Calculated properties

a-In–Ga–Zn–O with cation ratio In:Ga:Zn = 1:3:6, O atom (neighbours Ga at 1.87 Å (which has 4 O), Zn at 1.92 Å (3 O), Zn at 1.95 Å (4 O), Zn at 2.14 Å (4 O)), quenched structure 2, no defects, broadening of 1 eV, energy axis shifted so the ZnO peak matches experiment; r²SCAN with a full core hole (remark: not checked against measurements; a learned potential made the glass); peak absorption cross section at the oxygen K edge (1st peak out of 3): 1.35 Mb; O K-edge XAS peak cross-section (peak 2 of 3): 0.65 Mb; maximum cross-section of the 3rd of 3 peaks in the O K-edge absorption spectrum: 0.48 Mb
amorphous In-Zn oxide (In:Zn = 1:1), O atom (neighbours Zn at 1.87 Å (which has 4 O), Zn at 2.01 Å (5 O), In at 2.18 Å (6 O), In at 2.18 Å (6 O)), defect-free, quenched sample 3, 1 eV broadening, energy scale calibrated to ZnO's measured peak; LAK with a full core hole on r²SCAN geometries (remark: not checked against measurements; a learned potential made the glass); peak absorption cross section at the oxygen K edge (1st peak out of 2): 0.99 Mb; O K-edge XAS peak cross-section (peak 2 of 2): 0.90 Mb
a-In–Ga–Zn–O with cation ratio In:Ga:Zn = 3:1:1, O atom (neighbours Zn at 1.91 Å (which has 4 O), In at 2.02 Å (6 O), In at 2.03 Å (6 O)), quenched structure 1, no defects, broadening of 1 eV, energy axis shifted so the ZnO peak matches experiment; r²SCAN with half a core hole (remark: not checked against measurements; a learned potential made the glass); peak absorption cross section at the oxygen K edge (1st peak out of 4): 0.96 Mb; O K-edge XAS peak cross-section (peak 2 of 4): 0.85 Mb; maximum cross-section of the 3rd of 4 peaks in the O K-edge absorption spectrum: 0.70 Mb; oxygen K-edge X-ray absorption cross section at peak 4 of 4: 0.48 Mb
amorphous In-Ga-Zn oxide (In:Ga:Zn = 10:1:1), O atom (neighbours In at 2.17 Å (which has 6 O), In at 2.23 Å (5 O), In at 2.23 Å (5 O), In at 2.27 Å (6 O)), defect-free, quenched sample 4, 1 eV broadening, energy scale calibrated to ZnO's measured peak; r²SCAN with a full core hole (remark: not checked against measurements; a learned potential made the glass); peak absorption cross section at the oxygen K edge (1st peak out of 2): 0.86 Mb; O K-edge XAS peak cross-section (peak 2 of 2): 0.81 Mb
a-In–Ga–Zn–O with cation ratio In:Ga:Zn = 2:1:2, O atom (neighbours Zn at 1.96 Å (which has 4 O), In at 2.08 Å (5 O), In at 2.09 Å (6 O); 3.01 Å from the defect) at an O vacancy (charge 0; the missing O was bonded to 1 In and 2 Ga; nearest metals Ga at 1.6 Å, Ga at 1.6 Å, In at 2.7 Å, Ga at 3.2 Å and Zn at 3.3 Å), broadening width 1 eV, energies corrected to reproduce the experimental peak in ZnO; r²SCAN with a full core hole (remark: not checked against measurements; a learned potential made the glass); peak absorption cross section at the oxygen K edge (1st peak out of 2): 0.78 Mb; O K-edge XAS peak cross-section (peak 2 of 2): 0.93 Mb
a-In–Ga–Zn–O with cation ratio In:Ga:Zn = 4:1:1, O atom (of a hydroxyl; neighbours In at 2.20 Å (which has 6 O), Zn at 2.23 Å (4 O), In at 2.33 Å (6 O); H at 0.974 Å; 0.97 Å from the defect) at interstitial H (charge +1; as a hydroxyl; nearest metals In at 2.6 Å, Zn at 2.6 Å, In at 2.7 Å, In at 2.8 Å and Ga at 3.2 Å), broadening width 1 eV, energies corrected to reproduce the experimental peak in ZnO; r²SCAN with half a core hole (remark: not checked against measurements; a learned potential made the glass); peak absorption cross section at the oxygen K edge (1st peak out of 3): 1.32 Mb; O K-edge XAS peak cross-section (peak 2 of 3): 0.97 Mb; maximum cross-section of the 3rd of 3 peaks in the O K-edge absorption spectrum: 0.48 Mb
non-crystalline InGaZnO4, O atom (neighbours Zn at 1.89 Å (which has 4 O), Zn at 1.91 Å (3 O), In at 2.07 Å (5 O); 2.46 Å from the defect) at an O vacancy (charge 0; the missing O was bonded to 1 In, 1 Ga and 1 Zn; nearest metals In at 1.4 Å, Ga at 1.6 Å, Zn at 2.3 Å, Zn at 2.8 Å and Zn at 3.0 Å), broadening width 1 eV, energies corrected to reproduce the experimental peak in ZnO; r²SCAN with half a core hole (remark: not checked against measurements; a learned potential made the glass); absorption cross-section at the only O K-edge peak: 1.26 Mb
amorphous In-Ga-Zn oxide (In:Ga:Zn = 4:2:3), O atom (neighbours Ga at 1.81 Å (which has 4 O), Zn at 2.05 Å (4 O), In at 2.14 Å (6 O)), defect-free, quenched sample 4, 1 eV broadening, energy scale calibrated to ZnO's measured peak; r²SCAN with half a core hole (remark: not checked against measurements; a learned potential made the glass); peak absorption cross section at the oxygen K edge (1st peak out of 3): 1.07 Mb; O K-edge XAS peak cross-section (peak 2 of 3): 0.94 Mb; maximum cross-section of the 3rd of 3 peaks in the O K-edge absorption spectrum: 0.60 Mb
amorphous In-Ga-Zn oxide (In:Ga:Zn = 3:1:2), O atom (neighbours In at 2.08 Å (which has 5 O), In at 2.10 Å (5 O), In at 2.16 Å (5 O)), defect-free, quenched sample 1, 1 eV broadening, energy scale calibrated to ZnO's measured peak; LAK with a full core hole on r²SCAN geometries (remark: not checked against measurements; a learned potential made the glass); peak absorption cross section at the oxygen K edge (1st peak out of 3): 1.04 Mb; O K-edge XAS peak cross-section (peak 2 of 3): 0.39 Mb; maximum cross-section of the 3rd of 3 peaks in the O K-edge absorption spectrum: 0.70 Mb
amorphous Ga2O3, O atom (neighbours Ga at 1.81 Å (which has 5 O), Ga at 1.90 Å (6 O), Ga at 2.23 Å (5 O)), defect-free, quenched sample 3, 1 eV broadening, energy scale calibrated to ZnO's measured peak; r²SCAN with a full core hole (remark: not checked against measurements; a learned potential made the glass); peak absorption cross section at the oxygen K edge (1st peak out of 3): 1.05 Mb; O K-edge XAS peak cross-section (peak 2 of 3): 0.80 Mb; maximum cross-section of the 3rd of 3 peaks in the O K-edge absorption spectrum: 0.97 Mb
a-In–Ga–Zn–O with cation ratio In:Ga:Zn = 1:3:2, O atom (neighbours Ga at 1.81 Å (which has 4 O), Zn at 1.99 Å (5 O), Zn at 2.03 Å (4 O)), 1 eV broadening applied, energies calibrated with the experimental ZnO peak, for defect-free quenched realization 1 after reorganising to a lower-energy structure; r²SCAN with a full core hole (remark: not checked against measurements; a learned potential made the glass); peak absorption cross section at the oxygen K edge (1st peak out of 3): 0.94 Mb; O K-edge XAS peak cross-section (peak 2 of 3): 0.71 Mb; maximum cross-section of the 3rd of 3 peaks in the O K-edge absorption spectrum: 0.48 Mb
a-In–Ga–Zn–O with cation ratio In:Ga:Zn = 1:1:4, O atom (neighbours Ga at 1.86 Å (which has 4 O), Zn at 1.97 Å (4 O), In at 2.06 Å (5 O)), quenched structure 1, no defects, broadening of 1 eV, energy axis shifted so the ZnO peak matches experiment; LAK with a full core hole on r²SCAN geometries (remark: not checked against measurements; a learned potential made the glass); peak absorption cross section at the oxygen K edge (1st peak out of 3): 1.03 Mb; O K-edge XAS peak cross-section (peak 2 of 3): 0.85 Mb; maximum cross-section of the 3rd of 3 peaks in the O K-edge absorption spectrum: 0.42 Mb